Calculated properties

At the transition-state theory on rev-vdW-DF2//r2SCAN+rVV10 level, the reaction C3H9OSi* + H* → C3H10OSi at a full inhibitor layer of (diethylamino)trimethylsilane (bound by SiMe3(NEt2) + H* → SiC3H9* + C4H11N; 2.7 per nm²) on a-Al₂O₃ (7.2 OH/nm²) (1.11 nm² cell) (remark: r2SCAN+rVV10 missed its lab check on layers' densities and losses; one patch of a glass that a learned potential made; the slab has a lower form) shows an Arrhenius activation energy of the forward reaction at 250 °C of 0.28 eV, a log10(kf/s⁻¹) at 250 °C of 10.3, a log kb (base 10, backward reaction, s⁻¹) at 250 °C of 12.4, an Arrhenius activation energy for desorption of the gaseous product at 250 °C of 0.83 eV and a 250 °C desorption rate constant of the gaseous product, as log10(k/s⁻¹) of 10.7.